Simulation summary

crystal	symmetry	functional	remark	result
ordered Hg0.4Cd0.4Zn0.2Se	I-4m2, no. 119	HSE06 with spin–orbit coupling	-	intrinsic carrier concentration at 600 K 1.3e+16 cm^-3; intrinsic carrier concentration at 900 K 2.5e+17 cm^-3
CaCuBi	P63/mmc	r2SCAN with spin–orbit coupling	The undoped crystal's own electrons and holes change the coefficient by 10 μV/K or more up to 10²⁰ per cm³ at 300 K, up to 10²⁰ at 600 K and up to 10²⁰ at 900 K, and the second set's often at heavier doping and lower temperature too. Those values, of which some even have their sign reversed, hang on the overlap, and on giving electrons and holes the same relaxation time. r2SCAN can close a real gap	intrinsic carrier concentration at 300 K 9.7e+19 cm^-3; intrinsic carrier concentration at 600 K 1.2e+20 cm^-3; intrinsic carrier concentration at 900 K 1.6e+20 cm^-3
Hg4TeSe2S	I-42m	HSE06 with spin–orbit coupling	-	intrinsic carrier concentration at 300 K 9.1e+17 cm^-3; intrinsic carrier concentration at 600 K 3.5e+18 cm^-3; intrinsic carrier concentration at 900 K 8e+18 cm^-3
delta-diyttrium trisulfide	-	r2SCAN with spin–orbit coupling	-	intrinsic carrier concentration at 900 K 9.4e+14 cm^-3
lanthanum aluminum telluride (LaAlTe2)	Pm, no. 6	r2SCAN with spin–orbit coupling	The undoped crystal's own electrons and holes change the coefficient by 10 μV/K or more up to 10¹⁸ per cm³ at 600 K and up to 10¹⁹ at 900 K, and the second set's often at heavier doping and lower temperature too. Those values hang on the gap, and on giving electrons and holes the same relaxation time. r2SCAN usually makes a gap too narrow. HSE06 gives these bands a gap of 0.56 eV	intrinsic carrier concentration at 300 K 8.3e+14 cm^-3; intrinsic carrier concentration at 600 K 2.8e+17 cm^-3; intrinsic carrier concentration at 900 K 3e+18 cm^-3
RbSb2Se4	P-1	HSE06 with spin–orbit coupling	-	intrinsic carrier concentration at 900 K 1.1e+16 cm^-3
intermetallic Sr2MgBi2	Cmc21, no. 36	HSE06 with spin–orbit coupling	-	intrinsic carrier concentration at 300 K 1.9e+14 cm^-3; intrinsic carrier concentration at 600 K 9e+16 cm^-3; intrinsic carrier concentration at 900 K 1.1e+18 cm^-3
palladium scandium oxide (Pd2Sc2O7)	Fd-3m, no. 227	r2SCAN with spin–orbit coupling	-	intrinsic carrier concentration at 900 K 1.6e+16 cm^-3
BiCuPtS3	P212121	r2SCAN with spin–orbit coupling	The undoped crystal's own electrons and holes change the coefficient by 10 μV/K or more up to 10¹⁹ per cm³ at 600 K and up to 10²⁰ at 900 K, and the second set's often at heavier doping and lower temperature too. Those values, of which some even have their sign reversed, hang on the gap, and on giving electrons and holes the same relaxation time. r2SCAN usually makes a gap too narrow. HSE06 gives these bands a gap of 0.96 eV	intrinsic carrier concentration at 300 K 4.4e+15 cm^-3; intrinsic carrier concentration at 600 K 1.7e+18 cm^-3; intrinsic carrier concentration at 900 K 2e+19 cm^-3
antiperovskite Ba3SnO	-	HSE06 with spin–orbit coupling	-	intrinsic carrier concentration at 300 K 4e+18 cm^-3; intrinsic carrier concentration at 600 K 1.7e+19 cm^-3; intrinsic carrier concentration at 900 K 3.9e+19 cm^-3
Ag3AsO4 (trisilver arsenate)	P-43n, no. 218	r2SCAN with spin–orbit coupling	The undoped crystal's own electrons and holes change the coefficient by 10 μV/K or more up to 10²⁰ per cm³ at 300 K, up to 10²⁰ at 600 K and up to 10²¹ at 900 K, and the second set's often at heavier doping and lower temperature too. Those values, of which some even have their sign reversed, hang on the gap, and on giving electrons and holes the same relaxation time. r2SCAN usually makes a gap too narrow. HSE06 gives these bands a gap of 1.23 eV	intrinsic carrier concentration at 300 K 5.3e+18 cm^-3; intrinsic carrier concentration at 600 K 2.9e+19 cm^-3; intrinsic carrier concentration at 900 K 6.9e+19 cm^-3
RuSbAs	Pmn21	HSE06 with spin–orbit coupling	-	intrinsic carrier concentration at 600 K 7.5e+16 cm^-3; intrinsic carrier concentration at 900 K 1.9e+18 cm^-3